Computed values

formula  system  method  remark  Arrhenius activation energy of molecular desorption (250 °C) [eV]  log10 of the rate constant of molecular desorption in s⁻¹ (150 °C)  log10 of the rate constant of molecular desorption in s⁻¹ (250 °C)  log10 of the rate constant of molecular desorption in s⁻¹ (350 °C)  log10 of the rate constant of molecular desorption in s⁻¹ (450 °C)
native oxide of molybdenum, modeled as amorphous MoO3 with 4.1 OH per nm²  (1,3-cyclohexadiene)(p-cymene)ruthenium adsorbed, 1.46 nm² supercell  transition-state theory on optB88-vdW//r2SCAN+rVV10  not checked against measurements; one patch of a glass that a learned potential made  1.94  -4.4  0.0  3.0  5.2
aminated m-HfO2(001) with 3.8 bridging NH2/nm² and 3.8 bridging OH/nm²  bis(ethylcyclopentadienyl)ruthenium adsorbed, 1.06 nm² supercell  transition-state theory on optB88-vdW//r2SCAN+rVV10  not checked against measurements; crowded by its periodic images; the slab has a lower form  1.01  5.8  8.1  9.7  10.8